* orthorhombic Al6 Re1 in Cmcm, No. 63, complex of an Al vacancy and a C interstitial, vacancy on the 8f Al site: RPBE (remark: not checked against measurements) formation energy relative to that of C's most stable site (extreme Al-rich limit, where a native defect costs no energy) 1.93 eV, formation energy relative to that of C's most stable site (extreme Re-rich limit, where a native defect costs no energy) 0.58 eV, formation energy relative to that of C's most stable site (chemical potentials midway between their two extremes) 0.79 eV
* cubic ruthenium aluminide in Pm$\bar{3}$m, No. 221, complex of a Ru vacancy and a C interstitial: RPBE (remark: not checked against measurements) formation energy relative to that of C's most stable site (extreme Ru-rich limit, where a native defect costs no energy) 1.93 eV, formation energy relative to that of C's most stable site (extreme Al-rich limit, where a native defect costs no energy) 0.89 eV, formation energy relative to that of C's most stable site (chemical potentials midway between their two extremes) 1.41 eV